Computed values

formula; symmetry; case; theory; remark; result
BaZrTe6; Amm2; sheet, 1 layer; PBE+D3(BJ); -; "mean distance to the nearest neighbour 3.094 Å; height between the outermost atoms 9.522 Å; lattice constant a 4.335 Å"
HfTi3; P4/mmm; (110) surface, 4.2 Å film; r2SCAN+SOC; doubtful: it includes the strain energy of another functional's geometry; surface energy 1.52 J/m2
Ge5S3Se3Sn; -; isolated sheet; PBE; -; energy of mixing from Sn2SSe and Ge2SSe as such sheets -3.177 meV/atom
orthorhombic Si2TaTi; No. 71; -; PBEsol; -; "lattice constant a 3.534 Å; lattice constant b 4.483 Å; lattice constant c 7.489 Å; density 7.977 g/cm³; mean distance to the nearest neighbour 2.561 Å; shortest distance between two atoms 2.548 Å"